Calculated properties

r2SCAN+rVV10 predicts that the reaction H2 → H* + H* (opening one of the surface's Si-Si bonds) on dimerized Si(100)-(2×1) surface saturated with one H atom per dimer atom (A = 1.18 nm² per cell) has a length of the new H-Si bond in the product (shorter of two) of 1.49 Å and a length of the new H-Si bond in the product (longer of two) of 1.49 Å.